V2NbTa2C5 (Immm), (010) surface, 4.4 Å film / DFT (PBE) / electron work function: 3.50 eV